Computed values

Crystal; Space group; System; Theory; Migration barrier for interstitial Li along the easiest path, by a learned potential [eV]
Sr3V2Si3O12; Ia-3d; ion: Li, by: interstitial, directions: 1; a learned potential (on structures that it relaxed and DFT didn't); 0.35